Simulation summary

Compound	Functional	Remark	Result
interstitial H in amorphous In2O3	HISS	a learned potential made the glass; the activation energy is too high, to judge by measurements	standard deviation over samples of the long-range migration barrier from the deepest site, charge +1 0.16 eV
V_O in a-In-Zn-O (In:Zn = 1:2)	DD-PBE0	a learned potential made the glass; not checked against measurements	standard deviation over samples of the long-range migration barrier from the deepest site, charge +2 0.15 eV